Computed values

Task: estimate the r2SCAN ΔSCF on r2SCAN+rVV10 geometries result for a surface Ti atom (bonded to 8 Si, and to 5 C of the adsorbate; 0.4 Å above the adsorbate-free surface's top heavy atom) beside intact adsorbed HfCp(NMe2)3 on bare (001) surface of C54-TiSi₂ (at a coverage of 0.64/nm²) (remark: its lab check passed, but had no case like this; the thin slab distorts; the surface is metastable, as it has a lower form; partly dissociated, with a bond stretched by over 18%; its calibration, in a metal, may not carry over; at best metastable, as a reacted form is lower).
Answer: core-level Ti 2p3/2 binding energy (from the Fermi level, calibrated to one measured line) 454.24 eV